Simulation summary

A neutral Ta-on-Nb antisite (site 2 of 5) in TaNb14Sn (space group P4/mmm) (32-atom cell, from the pure elements) was studied in PBEsol, where its defect formation energy equals 0.05 eV.